MgSe5Sn4 (#166), -0.5% biaxial strain in the (0001) plane
functional: PET-OMat-S (machine-learned potential)
remark: without LO-TO splitting
top zone-centre optical mode: 230 1/cm

NScZr (#187), -1.5% biaxial strain in the (11-20) plane
functional: DFT-r2SCAN
remark: without LO-TO splitting
top zone-centre optical mode: 560 1/cm

HgSc8ZnZr2 (#139)
functional: DFT-PBEsol
remark: without LO-TO splitting
top zone-centre optical mode: 224 1/cm

Ba4Pt (#10)
functional: rev-vdW-DF2
remark: without LO-TO splitting
top zone-centre optical mode: 107 1/cm